DFT results

| Formula | Case | Theory | Remark | Quadrupole coupling C_Q of ⁶⁷Zn [MHz] |
|---|---|---|---|---|
| InGaZnO4 in the amorphous phase | Zn atom (bonded to 3 O and 1 H; to 4 O without the defect; 1.75 Å from the defect) at an O vacancy holding one H (charge +1; as H on metal; the missing O was bonded to 2 Ga and 1 Zn; nearest metals Ga at 1.8 Å, Zn at 1.8 Å, Ga at 2.9 Å, Zn at 3.8 Å and Ga at 3.9 Å) | HSE06 on r2SCAN geometries | such values missed their lab check; a learned potential made the glass | -27.1 |